First-principles data

r²SCAN+rVV10//rev-vdW-DF2 predicts that the reaction BH2OC(CH3)(CHC(CH3)(O))* → acac* + BH2* on Mo(110) (acac: acetylacetonate) (remark: the same calculation in rev-vdW-DF2 missed its lab check) has an E_TS − E_IS, with the adsorbed reactant as initial state of 0.50 eV and an energy of the activated complex relative to the reactant in the gas phase of -3.36 eV.
optB88-vdW//rev-vdW-DF2 gives the bond-breaking step that turns adsorbed CH2NH2 into adsorbed CH2NH plus hydrogen adatom on Al/Ir-terminated IrAl(110) (remark: the same calculation in rev-vdW-DF2 missed its lab check) an E_TS − E_IS, with the adsorbed reactant as initial state of 1.00 eV.
rev-vdW-DF2 gives the reaction RuO(Cp)* → RuO* + (Cp)* on Ru(10-15) (remark: this method missed its lab check; the barrier may be too low, as DFT didn't follow the whole path) an E_TS − E_IS, with the adsorbed reactant as initial state of 0.30 eV.
r²SCAN+rVV10//rev-vdW-DF2 predicts that SiCl(CH3)2* dissociation into SiClCH3* and CH3* on Ni(111) (remark: the same calculation in rev-vdW-DF2 missed its lab check) has an E_TS − E_IS, with the adsorbed reactant as initial state of 0.51 eV.